Simulation summary

Calculations on a 3-atom rhodium cluster on the α-cristobalite SiO2(101) surface functionalized with 4.9 Si-CH3 groups/nm² (lowest flat-lying form) with r2SCAN+rVV10 yield a shortest Rh-Rh internuclear distance in the cluster of 2.39 angstrom, a shortest distance to a surface H atom of 1.87 angstrom, a cluster charge by Bader (QTAIM) partitioning of 0.06 e, a Hirshfeld-partitioned net spin moment on the supported cluster of 2.8 μB and a cluster–support adhesion energy, E_adh (gas-phase cluster fixed in the adsorbed geometry as reference, positive for binding) of 0.91 eV.

Calculations on an isolated slab with 16 metal-atom layers built from bulk ferroelectric Pca21 HfO2 in the (011) orientation (polar axis c, bare, faces named by its polarization as cut) with r2SCAN+rVV10 (remark: not checked against measurements; the film left that phase as it relaxed, and what it became depends on the search; the phase may yet survive in DFT; a lower form may have been missed) yield a CN_eff (cation layer 7 from the polarization's positive face) of 6.3, a CN_eff (cation layer 8 from the polarization's positive face) of 6.3, a CN_eff (cation layer 9 from the polarization's positive face) of 6.3, a CN_eff (cation layer 10 from the polarization's positive face) of 6.3, a CN_eff (cation layer 11 from the polarization's positive face) of 6.4 and a CN_eff (cation layer 12 from the polarization's positive face) of 6.3.

Calculations on the process InO(g) + e⁻ → In(g) + O⁺(g) + 2e⁻ with CCSD(T)//ωB97X-D3(BJ) (remark: not checked against measurements) yield a thermochemical threshold at 0 K of 16.79 eV.

With optB88-vdW//PBE0-D3(BJ), we obtain for the gas-phase reaction Al(Me-amd)Cl2 → Al(Me-amd)Cl + Cl (Me-amd: N,N'-dimethylacetamidinate) (remark: not checked against measurements) a molar enthalpy of reaction at 298 K of 496.5 kJ/mol.